Calculated properties

a mean-field microkinetic model on RPBE//rev-vdW-DF2 (worse than guessing on published processes) gives Rh deposition on an Rh(111) substrate by thermal ALD with sequential exposures to Rh(C5H7O2)(CO)2 and (CH3)3CNH2 (doses: 10 Pa for 2 s then 100 Pa for 10 s, with 5 s purges, acac: acetylacetonate) (remark: this model missed its lab check; the model has no sink for the precursor's carbon, so any that stays limits growth; no growth of Rh, with solid C favoured; that may be false, as this functional puts deposition too far uphill; not yet steady) a net growth per cycle of rhodium at a deposition temperature of 100 °C of 0.00 atoms/nm².